With PBE+D3(BJ), we obtain for a 2D sheet of CdI$_2$ (two monolayers in the same orientation, iodine above iodine) an E$_{vac}$ − E$_{CBM}$ of 3.90 eV.
Calculations on a sheet of SnSSe (two layers, turned 180°, S over S) with HSE03 (remark: doubtful) yield an E$_{vac}$ − E$_{CBM}$ of 5.03 eV.
Calculations on a sheet of SnZnSe2 (two layers, parallel, Se over a hollow) with PBE+D3(BJ) (remark: doubtful) yield an E$_{vac}$ − E$_{CBM}$ of 5.58 eV.
Calculations on a 2D sheet of ordered InTe$_{0.5}$Se$_{0.5}$ (untwisted bilayer, Se facing a hollow of the other layer) with r2SCAN meta-GGA (remark: doubtful) yield an E$_{vac}$ − E$_{CBM}$ of 4.10 eV.